Computed values

crystal & functional & result \\
\hline
GaSb(110) (F-43m) on a LaAlO₃(11-20) (R-3c) substrate & r2SCAN+rVV10 & work of separation 0.73 J/m²; shortest distance across 1.94 Å; interface dipole 0.91 eV \\
Pt₂Si(100) (I4/mmm) on a RbCaF₃(100) (Pm-3m) substrate & r2SCAN+rVV10 & shortest distance across 1.74 Å; interface dipole 1.66 eV \\